First-principles data

ZnAlF₅ (C2/c) by r2SCAN, with faces that PET-OMat relaxed and DFT didn't → E_form (5 nm NP, MLFF-only slab relaxation) -3.232 eV atom⁻¹